Task: estimate the r2SCAN result for SnSi6 [R3m].
Answer: lattice constant a 3.960 Å and lattice constant c 68.16 Å

Q: What does PBEsol give for an Er atom occupying a Nb lattice site (ErNb) in B-Nb$_{2}$O$_{5}$ [C2/c] (substitution level 1/8)?
A: The lattice constant a is 12.89 Å, the lattice constant b is 4.919 Å, the lattice constant c is 5.633 Å, the mean distance from the doped site to its 6 nearest neighbours is 2.147 Å and the change in volume per atom is 2.706 %.

Q: What does r2SCAN give for a Pb atom occupying a Sb lattice site (PbSb) in Ca$_{5}$Sb$_{3}$ (calcium antimonide) [P6$_{3}$/mcm] (substitution level 1/12)?
A: The lattice constant a is 9.087 Å, the lattice constant c is 6.981 Å, the mean distance from the doped site to its 11 nearest neighbours is 3.473 Å and the change in volume per atom is 0.668 %.

Task: estimate the r2SCAN+rVV10 result for Mo3VTe8 [Pmm2].
Answer: lattice constant a 3.549 Å, lattice constant b 14.05 Å and lattice constant c 6.180 Å

Q: What does r2SCAN give for intermetallic Zr$_{3}$RuRh$_{2}$ [P$\bar{3}$m1]?
A: The lattice constant a is 4.634 Å, the lattice constant c is 5.655 Å, the density is 9.166 g/cm³, the mean distance to the nearest neighbour is 2.827 Å and the shortest distance between two atoms is 2.827 Å.

Task: estimate the r2SCAN+D3(BJ) result for S substituting for O in montroydite (HgO) [Pnma] (1 in 16).
Answer: lattice constant a 6.688 Å, lattice constant b 5.588 Å, lattice constant c 3.600 Å, mean distance from the doped site to its 2 nearest neighbours 2.308 Å and change in volume per atom 3.501 %

Q: What does r2SCAN give for BaSn$_{2}$O$_{3}$ (barium tin oxide) [Imma]?
A: The lattice constant a is 6.205 Å, the lattice constant b is 8.112 Å, the lattice constant c is 10.25 Å, the density is 5.442 g/cm³, the mean distance to the nearest neighbour is 2.186 Å and the shortest distance between two atoms is 2.070 Å.

Q: What does r2SCAN give for intermetallic Pd$_{3}$Au$_{12}$In [P4/mmm]?
A: The lattice constant a is 4.103 Å and the lattice constant c is 16.33 Å.

Task: estimate the r2SCAN result for a Ni atom occupying a Co lattice site (NiCo) (site 1 of 5) in intermetallic Fe$_{3}$Co$_{5}$ [P4mm] (substitution level 1/20).
Answer: lattice constant a 2.819 Å, lattice constant c 11.36 Å, mean distance from the doped site to its 8 nearest neighbours 2.461 Å and change in volume per atom 0.008 %

Task: estimate the HSE06 result for a Se atom occupying an O lattice site (SeO) in anticotunnite Li$_{2}$O (substitution level 1/16).
Answer: lattice constant a 5.149 Å, lattice constant b 3.181 Å, lattice constant c 5.959 Å, mean distance from the doped site to its 7 nearest neighbours 2.341 Å and change in volume per atom 7.874 %

Task: estimate the r2SCAN result for a Cu atom occupying a Mg lattice site (CuMg) (12-fold site) in intermetallic Mg$_{6}$ZnIn$_{2}$ [P$\bar{6}$2m] (substitution level 1/18).
Answer: lattice constant a 8.042 Å, lattice constant c 3.374 Å, mean distance from the doped site to its 12 nearest neighbours 3.004 Å and change in volume per atom -2.206 %

Q: What does r2SCAN give for Ni3Sn2Sb2 [P1]?
A: The lattice constant a is 4.044 Å, the lattice constant b is 5.275 Å and the lattice constant c is 6.425 Å.

Q: What does PBEsol give for intermetallic CaNi$_{2}$Al$_{2}$ [Fmmm]?
A: The lattice constant a is 5.632 Å, the lattice constant b is 5.641 Å, the lattice constant c is 10.26 Å, the density is 4.309 g/cm³, the mean distance to the nearest neighbour is 2.522 Å and the mean distance from Al to its 4 nearest neighbours is 2.429 Å.

Q: What does r2SCAN give for LaAgGeTe$_{3}$ [P2$_{1}$/m]?
A: The lattice constant a is 8.843 Å, the lattice constant b is 4.329 Å and the lattice constant c is 9.687 Å.

Q: What does r2SCAN give for an Al atom occupying a Zn lattice site (AlZn) (site 4 of 5) in Zn$_{8}$S$_{5}$Se$_{3}$ [Pmm2] (substitution level 1/16)?
A: The lattice constant a is 3.932 Å, the lattice constant b is 15.57 Å, the lattice constant c is 5.473 Å, the mean distance from the doped site to its 4 nearest neighbours is 2.304 Å and the change in volume per atom is 1.134 %.

Task: estimate the HSE06 result for Ba2SiO4 [P21/m].
Answer: lattice constant a 5.845 Å, lattice constant b 5.720 Å, lattice constant c 7.791 Å, density 4.799 g/cm³, mean distance to the nearest neighbour 1.922 Å and β of the conventional cell 103.1 °
In experiments on Ba2SiO4 (Pnma), the density is 5.4 g/cm³.

Task: estimate the PBEsol result for Ag3Ge [P63/mmc].
Answer: lattice constant a 5.776 Å, lattice constant c 4.644 Å, density 9.808 g/cm³, mean distance to the nearest neighbour 2.857 Å and mean distance from Ag to its 12 nearest neighbours 2.874 Å

Q: What does HSE06 give for a P atom occupying an O lattice site (PO) (site 10 of 10) in BaTa$_{6}$O$_{16}$ (barium tantalum oxide) [Amm2] (3.12% P doping)?
A: The lattice constant a is 3.851 Å, the lattice constant b is 10.25 Å, the lattice constant c is 15.67 Å, the mean distance from the doped site to its 3 nearest neighbours is 2.535 Å and the change in volume per atom is 2.880 %.

Task: estimate the r2SCAN result for intermetallic Zr$_{4}$FeCo [I422].
Answer: lattice constant a 6.260 Å and lattice constant c 5.670 Å

Task: estimate the r2SCAN result for Sc$_{6}$AgTe$_{2}$ (scandium silver telluride) [P$\bar{6}$2m].
Answer: lattice constant a 7.849 Å and lattice constant c 3.821 Å

Task: estimate the r2SCAN result for Hf substituting for Y in YCuO3 [Pnma] (1 in 8).
Answer: lattice constant a 6.167 Å, lattice constant b 6.974 Å, lattice constant c 5.160 Å, mean distance from the doped site to its 8 nearest neighbours 2.241 Å and change in volume per atom -1.393 %

Q: What does r2SCAN give for Cl substituting for N in wurtzite AlN [P63mc] (1 in 36)?
A: The lattice constant a is 3.124 Å, the lattice constant c is 5.041 Å, the mean distance from the doped site to its 4 nearest neighbours is 2.388 Å and the change in volume per atom is 2.375 %.

Q: What does r2SCAN give for Ba6Ga5N [R-3c]?
A: The lattice constant a is 7.902 Å and the lattice constant c is 41.96 Å.
Experimentally, it has a = 7.905, c = 41.965 Å (trigonal).

Q: What does HSE06 give for a N atom occupying an O lattice site (NO) (site 2 of 4) in Ba$_{2}$MnO$_{3}$ (barium manganese oxide) [C2/c] (substitution level 1/12) (remark: not the ground state)?
A: The lattice constant a is 5.858 Å, the lattice constant b is 11.52 Å, the lattice constant c is 12.76 Å, the mean distance from the doped site to its nearest neighbour is 1.847 Å and the change in volume per atom is -0.504 %.